OH-terminated α-cristobalite SiO2(101) (4.9 single silanols/nm²), etch step (*O)2Si(OH)2 + H3PO4(g) → (*O)Si(OH)2(OPO(OH)2) + *OH (H3PO4 breaking the Si-O back bond; once the site has reacted with 1 H2O), simulation cell with a 1.63 nm² cross-section parallel to the surface by HSE06-D3(BJ)//r2SCAN+rVV10 (remark: not checked against measurements) → adsorption energy of the reactant in the initial state, negative when bound -1.56 eV, reaction energy ΔEr from the isolated reactants to the product -0.84 eV, E_rxn at the lowest-energy site found, separated reactants → product -1.25 eV
Si(111) with one F on each top Si atom, etch step (*Si)3Si• + CF3I(g) → (*Si)3SiI + CF3(g) (the dangling bond taking I from CF3I), simulation cell with a 1.15 nm² cross-section parallel to the surface by r2SCAN+rVV10 (remark: not checked against measurements) → adsorption energy of the reactant in the initial state, negative when bound -0.39 eV, overall reaction energy, separated reactants to separated products -0.65 eV, energy of the adsorbed product state with respect to the separated reactants -0.84 eV, energy change on desorption of the gaseous product 0.18 eV
fluorinated β-Ga2O3(010), with 11.6 F per nm², ligand transfer F* + SiCl4 → Cl* + SiFCl3, which hands Cl to a top Ga atom (originally bonded to 3 F and 2 O; already with 1 Cl in place of as many F), 1.37 nm² cell by RPBE//r2SCAN+rVV10 (remark: not checked against measurements; the surface is metastable, as it has a lower form) → adsorption energy of the reactant in the initial state, negative when bound 0.66 eV, overall reaction energy, separated reactants to separated products -0.37 eV, energy of the adsorbed product state with respect to the separated reactants 0.15 eV, energy change on desorption of the gaseous product -0.52 eV
Si0.5Ge0.5(100) with each Si–Ge dimer capped by OH at Si and H at Ge, alternating sides along the row, etch step (*Ge)(*GeH)(*Si)Si(OH) + HCl(g) → (*Ge)(*GeH)SiCl(OH) + *SiH (HCl breaking the Si-Si back bond), Si site with initial bond lengths Si–O 1.66 Å, Si–Si 2.36 Å, Si–Ge 2.40 and 2.47 Å, cleavage of the 2.36 Å bond, 1.22 nm² surface cell by rev-vdW-DF2//r2SCAN+rVV10 (remark: not checked against measurements; one random arrangement of the alloy) → energy of adsorption before reaction (negative = favourable) -0.48 eV, energy of the product state with respect to the non-interacting reactants -0.60 eV
bare Ag(111), etch step HF(g) → F (on 1 Ag) + H (on 3 Ag) (HF breaking its H-F bond), 1.15 nm² cell by RPBE//r2SCAN+rVV10 (remark: not checked against measurements) → adsorption energy of the reactant in the initial state, negative when bound 0.02 eV, reaction energy ΔEr from the isolated reactants to the product 1.08 eV
uncovered amorphous InGaZnO4 surface, etch step CH3Cl(g) → CH3 (on 1 O) + Cl (on 2 Zn) (CH3Cl breaking its C-Cl bond), simulation cell with a 1.16 nm² cross-section parallel to the surface by ωB97M-V//r2SCAN+rVV10 (remark: not checked against measurements; one patch of a glass that a learned potential made) → adsorption energy of the reactant in the initial state, negative when bound -0.98 eV, reaction energy ΔEr from the isolated reactants to the product -2.43 eV
Ge(100)-(2×1), with one F on each dimer atom, etch step (*Ge)2(*GeF)GeF + HF(g) → (*Ge)2GeF2 + *GeHF (HF breaking the Ge-Ge dimer bond), 1.28 nm² cell by RPBE//r2SCAN+rVV10 (remark: not checked against measurements) → energy of adsorption before reaction (negative = favourable) -0.02 eV, energy of the product state with respect to the non-interacting reactants -0.20 eV
(01-12) GaF3 at the fivefold site, ligand transfer F* + SiCl4 → Cl* + SiFCl3, which hands Cl to a top Ga atom (originally bonded to 5 F), simulation cell with a 2.01 nm² cross-section parallel to the surface by r2SCAN+rVV10 (remark: not checked against measurements) → adsorption energy of the reactant in the initial state, negative when bound -0.74 eV, overall reaction energy, separated reactants to separated products -0.59 eV, energy of the adsorbed product state with respect to the separated reactants -1.14 eV, energy change on desorption of the gaseous product 0.54 eV
otherwise hydrogen-covered (000-1) face of 4H-SiC with bilayer steps, reaction SiHCl(g) → SiHCl* (addition to dangling bonds; the Si atom bridges the two sites) at two neighbouring atoms of a step's edge (bare Si and bare Si), cell cross-section 2.62 nm² parallel to the surface by ωB97M-V//r2SCAN+rVV10 (remark: not checked against measurements; a structure isn't fully relaxed; its electronic state is in doubt; one of the step's bonds has already formed) → ΔE_ads before reaction (negative if bound) -3.67 eV
hydroxylated rutile SnO2(110) with 4.7 on-top OH and 4.7 bridging OH per square nanometre, reaction O-Sn(NMe2)3* + H2O → O-Sn(NMe2)2(OH)* + HNMe2 (co-reactant's ligand exchange; following O-H* + Sn(NMe2)4 → O-Sn(NMe2)3* + HNMe2; the grafted Sn is bonded to one O and one OH of the surface), cell cross-section 1.29 nm² parallel to the surface by r2SCAN+rVV10 (remark: not checked against measurements; sensitive to the slab's thickness) → ΔE_ads before reaction (negative if bound) -0.82 eV, energy change from the separated reactants to the separated products, at the energetically preferred site found -0.54 eV, pre-desorption reaction energy, from separated reactants to adsorbed products -0.44 eV
(001) facet of SnF4, ligand transfer F* + TiCl4 → Cl* + TiFCl3, which hands Cl to a top Sn atom (originally bonded to 6 F), simulation cell with a 1.65 nm² cross-section parallel to the surface by ωB97M-V//r2SCAN+rVV10 (remark: not checked against measurements) → adsorption energy of the reactant in the initial state, negative when bound -0.45 eV, overall reaction energy, separated reactants to separated products -0.60 eV, energy of the adsorbed product state with respect to the separated reactants -1.16 eV, energy change on desorption of the gaseous product 0.56 eV
GaAs(100)-(2×2), ending in As dimers with one H each, etch step *AsH + HBr(g) → Br (on 2 Ga) + *AsH-H (HBr splitting its H-Br bond), simulation cell with a 1.28 nm² cross-section parallel to the surface by r2SCAN+rVV10 (remark: not checked against measurements) → adsorption energy of the reactant in the initial state, negative when bound -0.37 eV, reaction energy ΔEr from the isolated reactants to the product -0.87 eV